DFT results

| formula | space group | system | method | remark | result |
|---|---|---|---|---|---|
| Cu3Al | Pmmn, no. 59 | free-standing (001) slab, 0.45 nm thick,, with the a axis shorter than b, 4 atomic layers, both faces Al/Cu-terminated and cut 0.77 Å above the next Cu layer | r2SCAN meta-GGA | - | separation of atomic planes 1 and 2 from the top after relaxation 0.375 Å; separation of atomic planes 2 and 3 from the top after relaxation 1.823 Å; separation of atomic planes 3 and 4 from the top after relaxation 0.375 Å |
| HF2⁻-mediated ring-opening rupture of the Si-Si bond SiH(OH)-SiH2 in SiH(OH)(SiH2)5 in aqueous solution, a cluster model of a-Si | - | 3 further explicit waters, etchant at 1 mol/L, associative path | ωB97M-V/SMD//B3LYP-D4 | this method missed its lab check | complexation free energy at 25 °C (reactant complex minus separated reactants) 20.2 kJ mol⁻¹; free energy of TS1 with respect to the isolated reactants at 25 °C (Si–F formation with 2 H transfers) 43.6 kJ mol⁻¹; Gibbs free energy of the first intermediate (adduct) relative to the separated reactants at 25 °C 32.5 kJ mol⁻¹; G(TS2) − G(separated reactants) for the Si–Si bond-breaking step at 25 °C 51.6 kJ mol⁻¹; second-intermediate free energy referenced to the free reactants (bond broken, entering group bonded to the centre, 25 °C) 45.4 kJ mol⁻¹; free energy at 25 °C of the third activated complex (3 hydrogen transfers) with the separated reactants taken as zero 49.9 kJ mol⁻¹ |